Task: estimate the spin-polarised G₀W₀@r2SCAN result for WBO3 [R-3c] (start: r²SCAN).
Answer: margin from the conduction edge up to the lowest empty d level by G0W0 from r2SCAN 0.00 eV